We ran r²SCAN-D4/SMD//B3LYP-D4 on the aqueous cleavage of the Si-O bond of Si(OH)-O at a corner of the cube Si8O12, whose other corners bear H (a cluster model of SiO2) by HF with H3O⁺ (3 further explicit waters, etchant at 1 mol/L, its parts already together, associative path) (remark: this method missed its lab check) and found that its ΔGRC relative to isolated reactants (T = 25 °C) is 30.1 kJ/mol, its Gibbs free energy difference ΔG at 25 °C of transition state 1 (Si-F formation accompanied by H transfer) with respect to the sum of the isolated reactants is 72.7 kJ/mol, its Gibbs energy of the addition intermediate at 25 °C measured from the isolated reactants is 64.6 kJ/mol and its Gibbs energy ΔG of the post-reactive complex relative to the reactants at infinite separation (25 °C) is 9.7 kJ/mol. When a shorted capacitor of polar (Pca21) Hf0.5Zr0.5O2 (001) between Nb(110) electrodes (8 cation planes thick, ordered alloy, bcc Nb strained to fit the film, abrupt single-domain model, polarization counted from cubic fluorite) is calculated with LDA on r²SCAN+rVV10 geometries (remark: the same calculation in HSE06 missed its lab check), the electron barrier Φe at the interface with positive bound polarization charge is 0.81 eV.